Calculations on Ti<sub>3</sub>NbV<sub>2</sub>Bi<sub>2</sub> (I4mm) with PBEsol yield a calculated E<sub>gap</sub> of 0.0 eV. Calculations on Au<sub>2</sub>AgZn (Cmmm) with LDA yield a density of states N(E) averaged over approximately E<sub>F</sub> ± 0.2 eV of 0.288 states/eV per atom and a mean Fermi speed of 9.549 10⁵ m/s. With PBEsol+DMFT, we obtain for VSnS<sub>2</sub>Se<sub>2</sub> (P-3m1) ((0001) plane strained biaxially by -2%) a highest long-lived on-site d-electron moment in the paramagnetic (PM) phase of 0.827 μB, a maximum short-time (τ = 0) d-shell moment of 1.970 μB and a mass enhancement factor of 1.819. With BEEF-vdW, we obtain for ZrSc<sub>3</sub>Mo<sub>6</sub>Cr<sub>2</sub> (R3m) an atomic volume of 18 Å³ per atom. Calculations on AgSc<sub>2</sub>AsSe<sub>2</sub> (I-4m2) (constrained to the AgGa<sub>2</sub>AsSe<sub>2</sub> lattice) with HSE06 yield a calculated E<sub>gap</sub> of 1.4 eV. Calculations on CsInC<sub>2</sub>S<sub>6</sub> (R-3) with PBEsol yield an atomic volume of 26 Å³ per atom. Calculations on YFe<sub>2</sub>GeSi (I4mm) with r²SCAN (remark: doubtful: it relaxed to a cell whose proportions differ from the given one's by over 8%; without LO-TO splitting) yield a highest optical phonon frequency at Γ of 376 cm-1. With MS-B86bl, we obtain for KTaN2 (I-42d) a formation energy of -0.8 eV per atom. With HSE06, we obtain for CsKCd<sub>2</sub>SPo<sub>2</sub> (Cm) ((001) plane strained biaxially by +2.4%) an a of 15.30 Å, a b-axis lattice constant of 4.837 Å, a c-axis length of 8.794 Å, a ρ<sub>calc</sub> of 5.155 g/cm^3, a ⟨d<sub>NN</sub>⟩ of 2.882 Å and a shortest center-to-vertex distance in the S coordination polyhedron of 2.520 Å. Calculations on CeCuOTe (P4/nmm) with PBEsol yield a magnetization M of 0.2 μB/atom. When Cu2GeS3 (high-temperature cubic, F-43m) is measured, the longitudinal speed of sound is 5.66 km/s (polycrystal, ultrasonic). Calculations on Cu<sub>2</sub>GeS<sub>3</sub> (P31m) with PET-MAD-S 1.6 (machine-learned potential) yield a Voigt–Reuss–Hill shear modulus of 26.47 GPa, a Young's modulus (Voigt–Reuss–Hill average) of 70.86 GPa, an E − E(Cmc21) of 94.24 meV per atom, a ν (Hill average) of 0.339, a polycrystalline longitudinal sound velocity of 4.945 km s⁻¹ and a polycrystalline transverse sound velocity of 2.443 km s⁻¹. Calculations on MgBe<sub>2</sub>ZnS<sub>4</sub> (P-42m) with HSE06 yield a calculated min. direct gap of 4.234 eV. With PBEsol, we obtain for BaPt<sub>2</sub>Li<sub>4</sub> (I4/mmm) (remark: doubtful: the cell is unstable against strain in DFT) an elastic stiffness constant C<sub>11</sub> of 38.53 GPa, an elastic stiffness constant C<sub>12</sub> of 70.18 GPa, an elastic stiffness constant C<sub>13</sub> of 33.06 GPa, an elastic stiffness constant C<sub>33</sub> of 140.9 GPa and an elastic stiffness constant C<sub>44</sub> of 9.78 GPa. Calculations on SrZnPtO4 (P2/m) with r2SCAN+D3(BJ) yield an ε(0) of 11. Calculations on Ti<sub>7</sub>MnGe<sub>4</sub> (C2/m) (+1.6% biaxial strain in (001), no Poisson relaxation) with HSE06 yield a density of states N(E) averaged over approximately E<sub>F</sub> ± 0.4 eV of 0.539 states/eV per atom, a strain energy per atom of 9.383 meV per atom and a mean in-plane stress σ<sub>∥</sub> (positive = tensile) of 5.844 GPa. With HISS, we obtain for MoRuNiAl (F-43m) (remark: doubtful; without LO-TO splitting) a highest optical phonon frequency at Γ of 313 cm-1.